First-principles data

formula	symmetry	system	method	remark	result
wurtzite GaN	P63mc	As on N's site next to F on N's site, net spin 0 μB at charge +2 and 1 μB at charge +1, in a metastable form at charge +2	HSE06	one charge is never the lowest (negative U); such energies were too low in their lab check	vertical photoionization energy (electron release from charge +1) 2.18 eV; vertical emission energy if radiative (hole capture at charge +1) 1.03 eV
dissociation of adsorbed Al(CH3)3 into adsorbed Al(CH3)2 and CH3 on the Al/Co-terminated CoAl(110) surface bearing 6.6 CO per nm²	-	slab cell with a surface area of 0.91 nm²	RPBE//rev-vdW-DF2	the layer rearranges into a higher form than its reference, and a lower one may exist; no saddle, as the path falls straight to the products; DFT didn't follow the whole path	energy of the proposed path's top above the separately adsorbed products 1.33 eV; energy of the proposed path's top relative to the gas-phase reactant 1.17 eV
monoclinic HfO2	P21/c, #14	pair made of a Sr dopant on a Hf site and a Zr dopant on a Hf site, charge -1, spin 1/2, about C1 symmetry, nucleus: Hf with 7 O at 2.03 to 2.28 Å, 3.89 Å from the atom with the most spin	DD-PBE0 on HSE06 geometries	the isotropic part lacks core polarization	isotropic ¹⁷⁷Hf hyperfine coupling a 7.69 MHz; axial ¹⁷⁷Hf hyperfine coupling b (A∥ = a + 2b) 3.40 MHz
diamond (C)	-	Mn at a substitutional site, charge +1, spin 1, about C3v symmetry, nucleus: C with 4 C at 1.54 Å, 3.56 Å from the atom with the most spin, mean of 6 alike	r2SCAN on HSE06 geometries	in a test radical the isotropic part was over 25% off the all-electron value	isotropic ¹³C hyperfine coupling a 0.27 MHz; axial ¹³C hyperfine coupling b (A∥ = a + 2b) 0.49 MHz
AlI2 adsorbed on Al/Cu-terminated θ-CuAl2(101)	-	-	rev-vdW-DF2	-	shortest bond from adsorbate Al to surface Cu 2.35 Å; shortest bond from adsorbate Al to surface Al 2.75 Å; shortest bond from adsorbate I to surface Al 3.00 Å; longest Al-I bond length within the adsorbate 2.64 Å
alpha-quartz SiO2	P3221, #154	pair made of a B dopant on a Si site and a Hf dopant on a Si site, charge 0, spin 1/2, about C1 symmetry, nucleus: Si with 4 O at 1.60 to 1.65 Å, 3.02 Å from the atom with the most spin	HSE06	the isotropic part lacks core polarization	isotropic ²⁹Si hyperfine coupling a 14.0 MHz; axial ²⁹Si hyperfine coupling b (A∥ = a + 2b) -0.61 MHz
breaking of the Ga-N bond in a cluster model of GaN, Ga(NH2)2(NH3)-NHGa(NH2)2(NH3), by HF with H3O⁺ participation in the aqueous phase	-	3 extra explicit H2O, [preassociated etchant] = 1 M, via initial coordination of the entering group to the metal	LC-ωPBE-D3(BJ)/SMD//B3LYP-D4	this method missed its lab check; the change with temperature is unreliable; the metal has fewer neighbors than in many solids, so may react far more easily than its film; the metal may hold too few waters; ωB97M-V's barriers on metals are below measured ones; forms with a further bridge, which can be much lower, were left out	log10 of the Eyring rate per bond in s⁻¹ (80 °C, 1 mol/L of preassociated etchant) 2.8
a Si dangling bond (backed by two Si and one Ge) near the interface of SiO2 on Si0.75Ge0.25(110) strained to Si	-	0.8 Å into the Si0.75Ge0.25 from interface 2, total charge +1, reaction: Si-H + H in a bond of the channel → bare Si + H2	HISS + transition-state theory with a kT/h prefactor	one path at one site in one model; an end point may not be fully relaxed; more than one step, with one saddle converged; the reactants have a lower arrangement; the same calculation in HSE06 missed its lab check	log10 of the zero-point-corrected forward rate per second (at 125 °C) 4.4; log10 of the zero-point-corrected forward rate per second (at 400 °C) 8.1
substitutional niobium on an tungsten site in a-Ni55W45	-	arithmetic mean over sites	RPBE on r2SCAN geometries	not checked against measurements; a learned potential made the glass; only 1 site gave a value; sites were chosen for an easy hop of the host's atom	binding energy to a neighbouring W vacancy (positive if they attract) 0.09 eV; barrier to hop into a neighbouring W vacancy 0.62 eV
SiMe3(NMe2) adsorbed on AlN(10-10), with one NH2 on each top Al and one H on each top N	-	non-dissociative adsorption, θ = 1.08 nm⁻²	ωB97M-V//r2SCAN+rVV10	not checked against measurements	adsorption energy (negative if bound) -0.63 eV
amorphous InGaZnO4 of low density (5.53 g/cm³)	-	O atom (bonded to 1 In, 1 Ga and 2 Zn; to 1 Ga and 2 Zn without the defect; 2.86 Å from the defect) at an O vacancy (charge +2; the missing O was bonded to 1 In, 1 Ga and 2 Zn; nearest metals Zn at 1.5 Å, Ga at 2.3 Å, In at 2.4 Å, Ga at 3.2 Å and Zn at 3.3 Å)	r²SCAN	such values missed their lab check; a learned potential made the glass	quadrupole coupling C_Q of ¹⁷O 5.75 MHz; field-gradient asymmetry η 0.62
4-atom Au cluster on CH3-terminated Si(111), with one CH3 per top-layer Si atom	-	lowest-energy structure found, unreacted with the surface	r2SCAN+rVV10	this method missed its lab check; may include a change of the surface itself; an atom lies within the surface; includes the cost of raising sunken adatoms to the surface; the intact adatom is only metastable; rests on an intact structure that is metastable against reacting with the surface	binding energy per atom against isolated adatoms (positive if bound) 1.34 eV; energy to detach one atom as an isolated adatom 2.34 eV
anatase-type TiO2–ZrO2 superlattice with (100) stacking	-	2 and 2 cation planes in turn, stress-free, space group P2/c, the ideal anatase cell's axes, single domain at 0 K and fixed strain	r2SCAN+rVV10 with PBEsol's Born charges and ε∞	this method missed its lab check	lowest principal static permittivity 21.3; middle principal static permittivity 27.3; highest principal static permittivity 61.3
m-ZrO2	-	Sr dopant on a Zr site, total magnetic moment 1 μB for q = +1 and 0 μB for q = 0	HISS	the same atoms are lower as another defect; such values missed their lab check	emission width at 0 K (electron capture at charge +1) 0.61 eV
zeta-Nb2O5	-	Pt dopant on a Nb site, under the most favourable growth conditions for the dopant, Δμ_Pt = 0 eV and Δμ_Nb = -7.36 eV relative to the elemental phases	r2SCAN with HSE06 band edges	a lower state may be missing; not checked against measurements	formation energy with Fermi level at valence band top (charge -2) 7.36 eV; formation energy with Fermi level at valence band top (charge -3) 11.21 eV
zinc-blende GaP	F-43m	Mg on Ga's site next to O on P's site, in its lowest form at each charge	DD-r2SCAN	not checked against measurements	lowest principal value of the elastic dipole (positive if it expands the crystal) (charge -2, Fermi level at the valence band top) -10.4 eV; middle principal value of the elastic dipole (positive if it expands the crystal) (charge -2, Fermi level at the valence band top) -9.1 eV; highest principal value of the elastic dipole (positive if it expands the crystal) (charge -2, Fermi level at the valence band top) 4.8 eV